At the r²SCAN+U level, K2UBr4Cl2 (space group C2/m) shows a hole mass (along b) of 5.8 m_e, a hole mass (at 18° from c) of 8.5 m_e and a hole mass (at 18° from the normal to the bc plane) of 34 m_e.

According to r²SCAN+U, Rb2CdNiF6 (space group Fm-3m) has an energy above hull of 0.0 meV/atom and a density of 4.98 g/cm³.